According to PBEsol, tetragonal GeIn2S4 [I-4m2, No. 119] has a density of states within about 0.2 eV of the Fermi level of 0.170 states/eV per atom. According to optB88-vdW, anatase TiO2 [I41/amd] (+1.12% shear strain between [001] and [100]) has a hole mass (harmonic mean over directions) of 1.468 m_e, an energy relative to the unstrained cell of 0.214 meV/atom and a shear stress of 0.526 GPa. When unstrained TiO2 (anatase, I41/amd) is measured, the hole mass is 0.8 m_e (298 K). At the HSE06 level, monoclinic CrIBr2 [C2, No. 5] (AFM, alternating (100) planes) (remark: doubtful: it includes the strain energy of another functional's geometry) shows an energy relative to the ferromagnetic start of 14.20 meV per Cr atom. At the HSE06 level, tetragonal YPd2Ge2 [I4/mmm, No. 139] (remark: doubtful: it includes the strain energy of another functional's geometry) shows a formation energy of -0.95 eV/atom. According to r2SCAN, A15 Nb3Au (-0.75% uniaxial strain parallel to [001]) has a density of 11.19 g/cm³, a mean distance to the nearest neighbour of 2.674 Å, a shortest distance from Au to its first shell of neighbours of 2.900 Å, a longest distance from Au to its first shell of neighbours of 2.918 Å and a mean transverse strain of 0.187 %. According to PET-OMat-S (machine-learned potential), MgCd2Hg2Te5 [Cm] has a volume of 36.2 Å³/atom. According to r2SCAN, AgCu2MnSe4 [Ama2] has a density of states within about 0.4 eV of the Fermi level of 0.679 states/eV per atom, a spin polarisation near the Fermi level of 25.64 %, a largest spin moment on one atom of 3.801 μB and an energy relative to the I-42m order of 12.71 meV/atom. According to PBEsol, Ga6P2BiSb3 [P3m1] has a volume of 26.1 Å³/atom. According to sX-LDA, PbMoF6 [P312] (-1.5% uniaxial strain along [0001]) has a theoretical band gap of 2.13 eV. At the MS1 level, monoclinic Ca5B3O9F [Cm, No. 8] (strained +6.75% in shear between [100] and [010]) (remark: doubtful) shows a hole mass (harmonic mean over directions) of 7.062 m_e. According to vdW-DF2, trigonal GaGeSb [P-3m1, No. 164] has a density of states within about 0.2 eV of the Fermi level of 0.161 states/eV per atom. According to PBEsol+DMFT, tetragonal YFe2CoC [P4/mmm, No. 123] has a largest lasting moment of a d shell in the paramagnet of 1.159 μB, a largest instantaneous moment of a d shell of 2.034 μB and a mass enhancement of the quasiparticles of 2.653. At the PBEsol level, Ag7Cd [Fmmm] (on the lattice of Ag7In) shows a density of states within about 0.2 eV of the Fermi level of 0.261 states/eV per atom. According to r2SCAN, Y2ZnSi [P4/mmm] has a volume of 21.9 Å³/atom. According to PBEsol, tetragonal SrPdCuAsSb [P4/nmm, No. 129] has a formation energy of -0.66 eV/atom. According to r2SCAN, Cu2HgSiO4 [Pmn21] (-1.5% uniaxial strain along [010]) has a longest distance from Cu to its first shell of neighbours of 2.188 Å and a mean transverse strain of 0.420 %. At the HSE06 level, Ruddlesden-Popper Ba2ZrO4 (strained +1.5% in shear between [001] and [100]) (remark: doubtful) shows a mean electron effective mass of 0.53 m_e. According to r2SCAN, monoclinic Pt3Si ((001)-plane biaxial strain: -0.75%) has a longest distance from Pt to its first shell of neighbours of 3.153 Å and a strain normal to the (001) plane of 1.004 %. At the r2SCAN level, rhombohedral TaTiCo3Cu [R3m, No. 160] (+1.6% uniaxial strain parallel to [0001]) shows a mean transverse strain of -0.427 %. At the GW (G0W0@r2SCAN) level, Li2Ba7Cd2P12O40 [P-1] shows a theoretical smallest direct gap of 6.816 eV. According to PBEsol+DMFT, tetragonal SrCo2SiGe [I4mm, No. 107] has a largest lasting moment of a d shell in the paramagnet of 0.107 μB, a largest instantaneous moment of a d shell of 1.373 μB and a mass enhancement of the quasiparticles of 1.240. According to PET-OMat-S (machine-learned potential), tetragonal Cd2PbSiSb4 [I-42m, No. 121] has an elastic constant C44 of 21.58 GPa, a Poisson's ratio (Hill average) of 0.338, a longitudinal speed of sound in a polycrystal of 3.096 km/s, a transverse speed of sound in a polycrystal of 1.532 km/s and an elastic Debye temperature of 157.2 K. At the PBEsol+D3 level, tetragonal Ga2S3 [I41md, No. 109] (uniaxially strained by +2% along [001], zero transverse strain) shows a hole mass (harmonic mean over directions) of 0.684 m_e. At the r2SCAN+D3(BJ) level, trigonal AlAsSiS [P3m1, No. 156] shows a lattice constant a of 3.632 Å, a lattice constant c of 7.848 Å, a density of 3.001 g/cm³ and a mean distance to the nearest neighbour of 2.340 Å.